DFT results

According to HSE06 hybrid DFT, In₃Al₂P₂As₃ (space group Cm) has a lattice parameter along the a axis of 7.154 Å, a b of 4.131 Å, a lattice constant c of 17.09 Å, a theoretical density of 4.548 g/cm³, a mean nearest-neighbour (NN) spacing of 2.497 Å and an average distance d_avg from Al to the 4 nearest atoms of 2.479 Å.
According to r2SCAN meta-GGA, a Pd substitutional on Pt (site 1 of 2) in NbPt₃ (space group I4/mmm) (x_Pd = 6.67%) has a lattice parameter along the a axis of 3.940 Å, a lattice constant c of 8.042 Å, an average of the 12 shortest interatomic distances from the doping site of 2.801 Å and an atomic volume change ΔΩ/Ω_0 of -0.192 %.